First-principles data

Crystal, Space group, Method, Result
rock salt NaF, "Fm-3m, #225", an optimally tuned hybrid (PBE-based), "computed excess of the least direct gap over the band gap, by the optimally tuned hybrid 0.00 eV; tuned share of exact exchange at short range 48.3 %; spread of the Wannier function that it's tuned on 0.59 Å²"
vacancy-ordered double perovskite Rb2SnBr6, "Fm-3m, #225", "an optimally tuned hybrid (PBE-based, with a spin-orbit correction)", "computed excess of the least direct gap over the band gap, by the optimally tuned hybrid 0.00 eV"
chalcopyrite MgSiP2, I-42d, an optimally tuned hybrid (PBE-based), "computed excess of the least direct gap over the band gap, by the optimally tuned hybrid 0.00 eV; tuned share of exact exchange at short range 25.3 %; spread of the Wannier function that it's tuned on 2.87 Å²"
LiBaAsP6, "P2_1/m, #11", "an optimally tuned hybrid (PBE-based, with a spin-orbit correction)", "computed excess of the least direct gap over the band gap, by the optimally tuned hybrid 0.02 eV"
CsLi3Te2, "P4/nmm, #129", "an optimally tuned hybrid (PBE-based, with a spin-orbit correction)", "computed excess of the least direct gap over the band gap, by the optimally tuned hybrid 0.00 eV"
BiCd2I7, C2, "an optimally tuned hybrid (PBE-based, with a spin-orbit correction)", "computed excess of the least direct gap over the band gap, by the optimally tuned hybrid 0.08 eV"
NaMgSb, P4/nmm, "an optimally tuned hybrid (PBE-based, with a spin-orbit correction)", "computed excess of the least direct gap over the band gap, by the optimally tuned hybrid 0.13 eV"
α-CsPbCl3, -, "an optimally tuned hybrid (PBE-based, with a spin-orbit correction)", "computed excess of the least direct gap over the band gap, by the optimally tuned hybrid 0.00 eV"
Cd3TeO6, P21/c, "an optimally tuned hybrid (PBE-based, with a spin-orbit correction)", "computed excess of the least direct gap over the band gap, by the optimally tuned hybrid 0.00 eV"
gamma-LiBO2, -, an optimally tuned hybrid (PBE-based), "computed excess of the least direct gap over the band gap, by the optimally tuned hybrid 0.07 eV; tuned share of exact exchange at short range 36.0 %; spread of the Wannier function that it's tuned on 1.93 Å²"